Calculated properties

cuprite (cuprous oxide), N(O)–N(O), charge -1, D2d symmetry / RPBE at r2SCAN's lattice / ⟨d(N–Cu)⟩ over 4 neighbours of the defect's second N atom 1.801 Å / average distance between one of the two defect N atoms and 4 neighboring Cu atoms 1.801 Å